First-principles data

- InGaZnO₄ (amorphous, low density, 5.24 g/cm³), O atom (neighbours Zn at 2.01 Å (which has 4 O), Zn at 2.01 Å (4 O), In at 2.15 Å (6 O), In at 2.24 Å (6 O); 2.38 Å from the defect) at an O vacancy (charge +2; the missing O was bonded to 2 In and 1 Zn; nearest metals In at 2.0 Å, In at 2.1 Å, Zn at 2.3 Å, Ga at 3.1 Å and Zn at 3.2 Å): r²SCAN with a full core hole (remark: such values missed their lab check; a learned potential made the glass; includes a lasting rearrangement of the glass) O K-edge onset energy relative to that of the same atom in the defect-free cell -0.04 eV, O K-edge absorption centroid shift relative to the same atom without the defect -0.22 eV